First-principles data

formula	symmetry	case	method	remark	result
In2GaTe2Se	P-3m1, No. 164	-	LDA (VWN)	doubtful	D(E) averaged from about 0.2 eV below to about 0.2 eV above E_F 0.416 states/eV per atom
TaMoCN	R3m, No. 160	on the lattice of TaNbCN	HSE06	-	D(E) averaged from about 0.2 eV below to about 0.2 eV above E_F 0.276 states/eV per atom; Fermi-surface average of v_F 6.996 10⁵ m/s
magnesium platinum silicide (Mg2PtSi2)	P4/mbm, No. 127	-	r²SCAN	-	D(E) averaged from about 0.2 eV below to about 0.2 eV above E_F 0.240 states/eV per atom
ScZr2Mg	I-4m2	-	M06-SX	-	D(E) averaged from about 0.2 eV below to about 0.2 eV above E_F 0.964 states/eV per atom; Fermi-surface average of v_F 3.439 10⁵ m/s
Sr2CuIn3 intermetallic	Cm, No. 8	-	r²SCAN+SOC	-	D(E) averaged from about 0.2 eV below to about 0.2 eV above E_F 0.520 states/eV per atom
Pb3Ge2Sn	Imm2, No. 44	-	LDA	-	D(E) averaged from about 0.2 eV below to about 0.2 eV above E_F 0.193 states/eV per atom; Voigt–Reuss–Hill shear modulus 20.48 GPa; Young's modulus E in the Hill approximation 53.13 GPa; ν_VRH 0.297; longitudinal acoustic velocity (polycrystalline average) 3.002 km/s; S-wave velocity of the polycrystalline material 1.613 km/s
Ti2AgCu intermetallic	P4mm, No. 99	-	PBEsol	-	D(E) averaged from about 0.2 eV below to about 0.2 eV above E_F 0.582 states/eV per atom; Fermi-surface average of v_F 3.765 10⁵ m/s; Voigt–Reuss–Hill shear modulus 62.75 GPa; Young's modulus E in the Hill approximation 163.7 GPa; elastic stiffness coefficient c11 188.4 GPa; elastic stiffness coefficient c12 112.4 GPa
SiGe2	Pnnm, No. 58	-	r²SCAN+rVV10	-	D(E) averaged from about 0.2 eV below to about 0.2 eV above E_F 0.294 states/eV per atom